With rVV10, we obtain for WVS3Se [P3m1] (on the lattice of WMoS3Se) a mean density of states in a window of roughly ±0.4 eV centred on EF of 0.247 states/eV per atom, a spin polarization near the Fermi level of -31.63 % and a largest local magnetic moment (spin contribution) of 0.758 μ_B.
With PBEsol, we obtain for CrPtO2 [C2/m] a mean density of states in a window of roughly ±0.4 eV centred on EF of 0.198 states/eV per atom and a largest local magnetic moment (spin contribution) of 2.652 μ_B.
With SCAN, we obtain for Al5Cr [P6322] ((0001) plane strained biaxially by -1.5%) a mean density of states in a window of roughly ±0.4 eV centred on EF of 0.283 states/eV per atom.
Calculations on Pt5Pd3Si8 [Pm] (-2% uniaxial strain along [001]) with PBEsol yield a mean density of states in a window of roughly ±0.4 eV centred on EF of 0.243 states/eV per atom, a strain energy of 3.270 meV per atom and a uniaxial stress (tension positive) of -3.619 GPa.
Calculations on Al4B2N3Sb3 [P3m1] with rev-vdW-DF2 yield a mean density of states in a window of roughly ±0.4 eV centred on EF of 0.231 states/eV per atom.
With PBE, we obtain for NbHfO4 [I41/amd] ((100) plane strained biaxially by -0.75%) (remark: doubtful: the average over energy may be far from the value at the Fermi level itself, and can even change the other way) a mean density of states in a window of roughly ±0.4 eV centred on EF of 0.618 states/eV per atom.
Calculations on Ni2Co4Hf3Si6 [Fmmm] with PBEsol yield a mean density of states in a window of roughly ±0.4 eV centred on EF of 0.578 states/eV per atom and an energy relative to the ordered F222 structure of -9.074 meV per atom.
With LDA (VWN), we obtain for Zn2Ti Laves phase (remark: doubtful) a mean density of states in a window of roughly ±0.4 eV centred on EF of 1.105 states/eV per atom.
Calculations on Ni3GeSi2 [Pm] ([001] axis strained uniaxially by +1%) with PBEsol yield a mean density of states in a window of roughly ±0.4 eV centred on EF of 0.309 states/eV per atom.
Calculations on spinel copper cobaltite ((001) plane strained biaxially by +1.6%) with LDA (remark: doubtful) yield a mean density of states in a window of roughly ±0.4 eV centred on EF of 0.637 states/eV per atom and a spin polarization near the Fermi level of -37.58 %.
Calculations on manganese monoantimonide [Cmcm] with PBE yield a mean density of states in a window of roughly ±0.4 eV centred on EF of 0.811 states/eV per atom and a largest local magnetic moment (spin contribution) of 2.611 μ_B. As measured, MnSb (P63/mmc) has an ordered moment of 3.3 μB (powder, for Mn, 293 K, form factor extrapolated to H = 0, neutron diffraction).
Calculations on VNbSe4 [P21/c] with PBEsol yield a mean density of states in a window of roughly ±0.4 eV centred on EF of 0.620 states/eV per atom, a spin polarization near the Fermi level of 22.69 % and a largest local magnetic moment (spin contribution) of 1.197 μ_B.
With PBE+D3(BJ), we obtain for VTa3S8 [P3m1] a mean density of states in a window of roughly ±0.4 eV centred on EF of 0.604 states/eV per atom, a spin polarization near the Fermi level of -8.79 % and a largest local magnetic moment (spin contribution) of 0.676 μ_B.
Calculations on AlGa5N5P [P3m1] with PBE+D3 yield a mean density of states in a window of roughly ±0.4 eV centred on EF of 0.056 states/eV per atom.
With vdW-DF-cx, we obtain for V2TiHfO8 [C222] (at the lattice parameters of HfTiZr2O8) (remark: doubtful) a mean density of states in a window of roughly ±0.4 eV centred on EF of 0.456 states/eV per atom and a spin polarization near the Fermi level of 97.46 %.
With SCAN, we obtain for Al6P2As3Sb [P3m1] a mean density of states in a window of roughly ±0.4 eV centred on EF of 0.272 states/eV per atom.
With PBE, we obtain for W2MoNbS4Se4 [P-6m2] a mean density of states in a window of roughly ±0.4 eV centred on EF of 0.230 states/eV per atom.
Calculations on Pt8Ni5Fe3 [Amm2] with rev-vdW-DF2 yield a mean density of states in a window of roughly ±0.4 eV centred on EF of 1.209 states/eV per atom, a spin polarization near the Fermi level of -32.66 % and a largest local magnetic moment (spin contribution) of 2.917 μ_B.
With PBE, we obtain for TaVS5 [P2/m] (at 6 GPa) a mean density of states in a window of roughly ±0.4 eV centred on EF of 0.457 states/eV per atom.
With PBE, we obtain for AlZrNbN3 [I4mm] (at the lattice parameters of NbZrCrN3) a mean density of states in a window of roughly ±0.4 eV centred on EF of 0.299 states/eV per atom.
Calculations on Fe2ZnSr3O6 [P4/mmm] with r2SCAN+rVV10 yield a mean density of states in a window of roughly ±0.4 eV centred on EF of 0.161 states/eV per atom, a spin polarization near the Fermi level of -46.93 % and a largest local magnetic moment (spin contribution) of 3.240 μ_B.
Calculations on β-molybdenum(IV) telluride ([010] axis strained uniaxially by +1%) with LDA yield a mean density of states in a window of roughly ±0.4 eV centred on EF of 0.373 states/eV per atom.
With r2SCAN, we obtain for SnIn2Cu9 [P-3m1] a mean density of states in a window of roughly ±0.4 eV centred on EF of 0.265 states/eV per atom.
Calculations on Al4In2N5As [P3m1] with r2SCAN+rVV10 yield a mean density of states in a window of roughly ±0.4 eV centred on EF of 0.098 states/eV per atom.
Calculations on WTaSe4 [P-3m1] with r2SCAN+D3(BJ) yield a mean density of states in a window of roughly ±0.4 eV centred on EF of 0.328 states/eV per atom.
With r2SCAN, we obtain for RuCoSi4 [R-3m] (at 16 GPa) a mean density of states in a window of roughly ±0.4 eV centred on EF of 0.332 states/eV per atom.
Calculations on cobaltous iodide [C2/m] with PBE yield a mean density of states in a window of roughly ±0.4 eV centred on EF of 1.080 states/eV per atom, a spin polarization near the Fermi level of -24.29 % and a largest local magnetic moment (spin contribution) of 1.865 μ_B.
Calculations on titanium(IV) selenide [Pa-3] (under an applied pressure of 2 GPa) with GFN1-xTB (tight binding) yield a mean density of states in a window of roughly ±0.4 eV centred on EF of 1.971 states/eV per atom and a H − H(1T) of -98.95 meV per atom.
With PBEsol, we obtain for iron digermanide [Fmmm] (+4.5% shear deformation between [100] and [001]) a mean density of states in a window of roughly ±0.4 eV centred on EF of 0.469 states/eV per atom, a largest local magnetic moment (spin contribution) of 1.282 μ_B and a τ_shear of 3.156 GPa. In experiments on unstrained FeGe2 (I4/mcm), the ordered moment is 1 μB (for Fe, 4.2 K, approximate).
With LDA, we obtain for WMo3Te8 [Pm] (at 4 GPa) a mean density of states in a window of roughly ±0.4 eV centred on EF of 0.329 states/eV per atom.
Calculations on Ni2CoRuSi8 [P2/m] with LDA yield a mean density of states in a window of roughly ±0.4 eV centred on EF of 0.257 states/eV per atom.
With PBEsol, we obtain for antiperovskite GaMn3C (moments aligned ferromagnetically) a mean density of states in a window of roughly ±0.4 eV centred on EF of 0.871 states/eV per atom, a spin polarization near the Fermi level of -28.20 % and a largest local magnetic moment (spin contribution) of 1.179 μ_B. In the lab, GaMn3C (cubic perovskite type, Pm-3m) shows an ordered moment of 1.8 μB (for Mn, 4.2 K, antiferromagnetic state, neutron diffraction).